Computed values

## unsaturated Ga bond with As_2O back-bonds near the interface of Al2O3 on cation-terminated In0.5Ga0.5As(001), 0.5 Å into the In0.5Ga0.5As from interface 2, the lower cation-terminated (001) face of In0.5Ga0.5As against Al2O3, total charge 0, reaction: Ga-F + H2O → Ga-OH + HF
HISS results
remark: one path at one site in one model; an end point may not be fully relaxed; more than one step, with one saddle converged; the path dips below its end; not checked against measurements
reverse reaction barrier: 0.69 eV

## In dangling-bond defect (two In–P back bonds, one In–O) in the interfacial region of HfO2 on In-terminated InP(001), 0.9 Å into the InP from interface 2, the lower cation-terminated (001) face of InP against HfO2, total charge 0, reaction: In-H → bare In + H in a nearby bond
hybrid DFT (HSE06) results
remark: one path at one site in one model; the atom ends bonded to another, not bare; the bonds that change differ from those named; the products have a lower arrangement; not checked against measurements
reverse reaction barrier: 0.88 eV
energy change of the reaction (products minus reactants): 0.97 eV

## unsaturated bond on a Si atom bonded to three other Si atoms, close to the interface of HfSiO4 on Si(001), 0.6 Å into the Si from interface 1, the upper (001) face of Si against HfSiO4, total charge +1, reaction: Si-H + H on an anion → bare Si + H2
hybrid DFT (HSE06) results
remark: one path at one site in one model; the H2 is bound to the site; this method missed its lab check
reverse reaction barrier: 0.15 eV

## hydrogen-passivated Ge(100)-2×1 surface with one hydrogen atom on each dimer atom, etch step (*Ge)2(*GeH)Ge• + SF4(g) → (*Ge)2(*GeH)GeF + SF3(g) (the dangling bond taking F from SF4), A_cell = 1.28 nm²
HSE06-D3(BJ)//r2SCAN+rVV10 results
remark: this method missed its lab check on barriers; its electronic state is in doubt; semilocal DFT tends to lower or remove radicals' barriers
backward activation energy Ea,b (adsorbed products as reference): 1.17 eV

## Si0.5Ge0.5(100)-2×1 with one F saturating the dangling bond of each dimer atom, etch step (*Si)GeF3 + *Ge-F → *Si + *Ge + GeF4(g) (GeF4 leaving, with a neighbour's F; once the site has reacted with 2 F2), at the Ge that starts bonded to F at 1.70, F at 1.76, F at 1.76, F at 2.27 and Si at 2.37 Å, whose 2.37 Å bond breaks, 1.22 nm² cell
r2SCAN+rVV10 results
remark: this method missed its lab check on barriers; a higher saddle may lie on the way; may include the relief of strain in an etched pit; one random arrangement of the alloy; the saddle covers only a later part of the step; the saddle covers only part of the step
backward activation energy Ea,b (adsorbed products as reference): 0.47 eV

## V_O defect in the vicinity of the polar-face 4H-SiC/nitrided SiO2 interface, 0.6 Å into the amorphous SiO2 from interface 2, the C face, (000-1), of 4H-SiC against nitrided SiO2, total charge 0, reaction: Si-C + H2 → Si-H + H-C
DFT (r2SCAN) results
remark: one path at one site in one model; may include a change elsewhere in the stack; not checked against measurements
reverse reaction barrier: 2.38 eV

## SiO2 layer on Si(001), Si dangling bond (backed by three Si, a centre of the Pb family) near the interface, 0.9 Å into the Si from interface 1, total charge 0, reaction: Si-H + H2O → Si-OH + H2
hybrid DFT (HSE06) results
remark: one path at one site in one model; not checked against measurements
reverse reaction barrier: 1.95 eV

## anatase TiO2(001) ALD starting surface with 4.7 terminal hydroxyls (OH) per nm², reaction OH* + MeSO3H → O3SMe* + H2O (surface group's replacement), in-plane supercell area 1.28 nm²
ωB97M-V//r2SCAN+rVV10 results
remark: not checked against measurements; a higher saddle may lie on the way; the saddle covers only a later part of the step; the saddle covers only part of the step
energy barrier of the reverse surface reaction, from adsorbed products: 0.09 eV

## GaN(10-10) surface with one NH2 on every surface Ga atom and one H on every surface N atom, etch step *NH + HBr(g) → Br (held as an anion, near the surface but with no covalent bond to it) + *NH-H (HBr splitting its H-Br bond), A_cell = 0.99 nm²
HSE06-D3(BJ)//r2SCAN+rVV10 results
remark: not checked against measurements; a barrierless path may exist; a higher saddle may lie on the way; a lower path may exist; the saddle covers only a later part of the step; the saddle covers only part of the step; the saddle may be that of another motion
Ea,rev (from an intermediate): 2.33 eV

## β-Si3N4(0001) (NH2: 6.0 nm⁻², NH: 6.0 nm⁻²), etch step (*N)2Si(OH)2 + HF(g) → (*N)SiF(OH)2 + *NH (HF breaking the Si-N back bond; once the site has reacted with 1 H2O; the site also has a dative bond to *NH2), A_cell = 1.50 nm²
RPBE//r2SCAN+rVV10 results
remark: r2SCAN+rVV10 missed its lab check on barriers; a higher saddle may lie on the way; a lower path may exist; includes the relief of any strain from the step before; other bonds change too
reverse barrier height: 2.95 eV

## quarter-monolayer O on Ir(111), fcc hollow sites, (2×2) periodicity, reaction RuCp2 → C10H9Ru* + H* (dissociative adsorption), in-plane supercell area 1.02 nm²
rev-vdW-DF2//r2SCAN+rVV10 results
remark: r2SCAN+rVV10 missed its lab check on barriers; a higher saddle may lie on the way; the saddle covers only a later part of the step; the saddle covers only part of the step
activation energy of the reverse reaction: 0.05 eV

## (0001)-oriented SiO2 in the α-quartz phase with an uncovered, siloxane-bridged surface, reaction GaMe3 → GaMe2* + Me* (dissociative adsorption), A_cell = 1.44 nm²
r2SCAN+rVV10 results
remark: this method missed its lab check on barriers; another bond may react more easily; may be largely strain
activation barrier for the reverse reaction: 0.24 eV

## m-HfO2(-111) chlorinated to 9.2 Cl per nm², ligand transfer Cl* + H(Me2amd) → Me2amd* + HCl (Me2amd = N,N'-dimethylacetamidinate), which hands Me2amd to a top Hf atom (originally bonded to 4 O and 3 Cl), 1.31 nm² slab cell
HSE06-D3(BJ)//r2SCAN+rVV10 results
remark: r2SCAN+rVV10 missed its lab check on barriers; a far lower form of the product probably exists; a lower path may exist; a surface atom is also pulled from its site; includes the strain of a crowded layer; the saddle may be that of another motion
transition-state energy relative to the adsorbed products: 0.25 eV

## clean InAs(111)B-2×2, reaction Al(CH3)3(g) → Al(CH3)2* + CH3* (dissociative adsorption) at two atoms of one trimer (bare As and bare As), 1.92 nm² cell
rev-vdW-DF2//r2SCAN+rVV10 results
remark: r2SCAN+rVV10 missed its lab check on barriers; other bonds change too
activation energy of the reverse reaction: 0.05 eV

## O vacancy near the amorphous La2O3/amorphous SiO2 interface, 1.2 Å into the amorphous SiO2 from interface 1, total charge 0, reaction: Si-Si + H2O → Si-OH + H-Si
hybrid DFT (HSE06) results
remark: one path at one site in one model; a route with other bond changes is lower; not checked against measurements
reverse reaction barrier: 3.14 eV

## bare rutile SnO2(110), etch step *SnBr + HBr(g) → *SnBr-Br + H (on 1 O) (HBr splitting its H-Br bond; once the site has reacted with 1 HBr), 1.29 nm² cell
rev-vdW-DF2//r2SCAN+rVV10 results
remark: not checked against measurements; a higher saddle may lie on the way; other bonds change too; sensitive to the slab's thickness; the product isn't quite the equation's; the saddle covers only a later part of the step; the saddle covers only part of the step
reverse barrier height: 0.33 eV